First-principles data

ordered Sn0.25Ge0.75 [#148] was studied in MS-B86bl, where its electronic density of states near the Fermi level (within about 0.2 eV) equals 0.218 states/eV per atom.
The (11-20) surface plane of TlCdSbBr6 [#149] (3.6 Å thick film) was studied in HSE06 hybrid DFT, where its ionization potential (IP) equals 6.85 eV.
The (010) surface of Mg2CdZnO4 [Cm] (8.3 Å film) was studied in HSE06 hybrid DFT, where its surface formation energy equals 1.07 J/m².
Within r²SCAN+SOC, a neutral zinc monovacancy in HfRh2Zn [#225] (32-atom supercell, referenced to the pure elements) (remark: doubtful: it includes the strain energy of another functional's geometry) is found to have an E_form of 2.51 eV.
A neutral oxygen monovacancy (4-fold site) in RbGaHf2O6 [#123] (30-atom simulation cell) was studied in DFT (PBEsol), where its calculated largest gap near E_F equals 2.681 eV and its calculated highest occupied to lowest unoccupied eigenvalue gap equals 2.681 eV.
Within HSE06 hybrid DFT, the (11-20) surface plane of CdZn2S2Se [#160] (3.9 Å thick film) is found to have a mean nearest-neighbour distance of 2.317 Å, a z_max − z_min of the slab's atomic positions of 2.806 Å and a smallest interatomic separation of 2.254 Å.
PbTe3 [#129] was studied in PET-OMAD-S (machine-learned potential) (remark: without LO-TO splitting), where its highest Γ-point phonon frequency equals 133 cm-1.
Within DFT-LDA, a neutral Ti-on-I antisite in TiS2I2 [C2/m] (30-atom cell) (remark: doubtful: the moment doesn't fit the electron count, so bands are partly filled on this k-mesh) is found to have a cell spin magnetic moment of 1.707 Bohr magnetons and a largest local spin magnetic moment μ_spin of 0.961 Bohr magnetons.
The (1 0 1) surface plane of Hf4CuGa [#124] (4.0 Å thick film) was studied in PET-OMat-S (machine-learned potential), where its surface formation energy equals 1.70 J/m².
Within PBEsol+DMFT, a substitutional bismuth impurity at the magnesium site in Mg2Sc3MnS8 [#166] (substituted fraction x = 1/4) is found to have a largest persistent d-electron local moment in the paramagnet of 4.505 Bohr magnetons and a max. instantaneous d moment of 4.551 Bohr magnetons.
TaRuPt4 [#216] was studied in PBEsol+DMFT, where its largest persistent d-electron local moment in the paramagnet equals 0.747 Bohr magnetons, its max. instantaneous d moment equals 1.706 Bohr magnetons and its m*/m_band equals 1.588.
The (0 1 0) surface plane of SrLaAgSTe2 [#63] (21.6 Å thick film) was studied in BEEF-vdW, where its conduction band minimum below the vacuum level equals 3.19 eV.